First-principles data

With r2SCAN+rVV10, we obtain for Au3ScCl6 in R-3c, No. 167 a formation energy of -1.1 eV per atom.

With DFT (PBE), we obtain for calcite-type iron(II) carbonate a formation energy of -1.2 eV per atom. When it is measured, the formation enthalpy is -740.6 kJ/mol (298 K).

With r2SCAN meta-GGA, we obtain for Ca3O(CN2)2 in P-3m1 a formation energy of -1.4 eV per atom.

Calculations on CrCu2 in Fd-3m, No. 227 with DFT (PBE) yield a formation energy of 0.2 eV per atom.